Calculated properties

Q: What does LDA give for rhombohedral Ce2Rh (space group R-3m)?
A: The computed bandgap energy is 0.00 eV.

Q: What does PBEsol give for orthorhombic CoLaY (space group Immm) (at 6 GPa) (remark: doubtful: the average over energy may be far from the value at the Fermi level itself, and can even change the other way)?
A: The mean density of states in a window of roughly ±0.2 eV centred on EF is 0.905 states/eV per atom.

Q: What does HISS give for tetragonal CdMgSc8Zr2 (space group I4/mmm)?
A: The average volume per atom is 24.2 Å3/atom.

Task: estimate the HSE06 result for tetragonal Ag2YZn2 (space group I4/mmm) (-1.2% biaxial strain in the (110) plane).
Answer: computed bandgap energy 0.00 eV

Q: What does HSE06 give for tetragonal aluminum niobate (space group I-4m2) (+1% biaxial strain in the (001) plane)?
A: The computed smallest direct gap is 3.276 eV.

Task: estimate the TPSSh result for orthorhombic In4S4SeTe (space group Imm2) (+3% shear strain between [010] and [001]).
Answer: computed smallest direct gap 2.377 eV

Q: What does HSE06 give for hexagonal tungsten (space group P6/mmm)?
A: The mean density of states in a window of roughly ±0.2 eV centred on EF is 1.099 states/eV per atom and the ⟨vF⟩ is 4.006 10⁵ m/s.

Q: What does r2SCAN give for tetragonal As4Ga2MgSn (space group I-42m)?
A: The average volume per atom is 25.1 Å3/atom.